Calculated properties

| formula | symmetry | system | method | remark | result |
|---|---|---|---|---|---|
| rutile SnO2 | P42/mnm | vacancy of O next to interstitial H | HSE06 | shallow levels aren't counted | highest stable charge 3 e |
| monoclinic hafnium oxide | - | C_O, on the 4e position, fractional coordinates 0.43, 0.17, 0.66 | DD-RSH-CAM | - | transition level above valence band (+4/+3) 3.12 eV; transition level below conduction band (+4/+3) 3.75 eV; transition level above valence band (-1/-2) 4.30 eV; transition level below conduction band (-1/-2) 2.57 eV |
| cesium perrhenate (CsReO4) | Pnma | (011) slab, terminated by Cs over O | r2SCAN | - | outer atoms move out from slab middle (Cs) -0.26 Å |
| calcium nitride fluoride (Ca2NF) | Fd-3m | O_F | HSE06 | further charges may be stable | transition level above valence band (0/-1) 0.62 eV; transition level below conduction band (0/-1) 2.38 eV |
| Rb2C6O4Br2·2H2O | P2_1/c | (11-1) slab, terminated by Br (out of BrH) over half a layer of Rb2O2, H (out of BrH) and OH | r²SCAN+rVV10 | - | tensile surface stress averaged over directions 0.0 N/m |
| lanthanum titanium vanadium oxide (La2TiVO6) | P2_1/c | (10-1) slab, terminated by O over O and O, from the bulk band edges | r²SCAN+U | - | electron affinity 2.19 eV |
| Y4Al2O9 | P21/c | O vacancy, site 4e at 0.08 0.51 0.39 | r²SCAN with HSE06 band edges | further charges may be stable | transition level above valence band (+2/+1) 3.54 eV; transition level below conduction band (+2/+1) 2.50 eV; transition level above valence band (+1/0) 4.59 eV; transition level below conduction band (+1/0) 1.45 eV |
| Ti2Ni9Rh intermetallic | P4/mmm | V_Rh^×, Rh-rich limit | r2SCAN | - | defect formation energy 0.90 eV |